Simulation summary

formula & space group & case & functional & remark & isotropic ⁹¹Zr hyperfine coupling a [MHz] \\
\hline
monoclinic zirconia & P2$_{1}$/c & magnesium-nitrogen pair (Mg$_\text{Zr}$–N$_\text{O}$), charge 0, spin 1/2, on the O site with 3 Zr at a mean 2.09 Å, about C1 symmetry, nucleus: Zr with 6 O at 2.11 to 2.22 Å and 1 N at 2.24 Å, 2.24 Å from the atom with the most spin & HSE06 & the isotropic part is numerically unsure by about 3 MHz; the isotropic part lacks core polarization & 15.1 \\